Within r²SCAN on r²SCAN+rVV10 geometries, a C atom (in C8H11O2Si; bonded to 2 C and Si) of the adsorbed product of the step O-H* + SiPh(OMe)3 → O-SiPh(OMe)2* + MeOH on amorphous SiO2 surface at a coverage of 4.1 OH per nm² (coverage 0.69 per nm²) (remark: one small patch, and a learned potential made the glass; the surface is metastable, as it has a lower form; the product may have lower forms) is found to have a Bader charge on C in the ground state of -0.76 e, a net Bader charge of the core-ionized carbon atom, core-hole charge included of -1.52 e and a screening electrons gained by the adsorbate with the core hole (Bader count, which overstates charge transfer) of 0.08.